Simulation summary

| Crystal | Space group | System | Functional | Remark | Isotropic part of the ¹³⁹La hyperfine tensor [MHz] | ¹³⁹La dipolar hyperfine term A$_{dip}$ (A∥ = A$_{iso}$ + 2A_dip) [MHz] |
|---|---|---|---|---|---|---|
| hexagonal La$_{2}$O$_{3}$ | P$\bar{3}$m1, trigonal | $\mathrm{v_{La}}$–$\mathrm{N_{O}}$ complex, charge +1, spin 1/2, on the O site with 4 La at a mean 2.39 Å, about C1 symmetry, nucleus: La with 7 O at 2.30 to 2.78 Å, 3.73 Å from the atom with the most spin | r²SCAN on HSE06 geometries | the isotropic part lacks core polarization | 22.4 | 2.53 |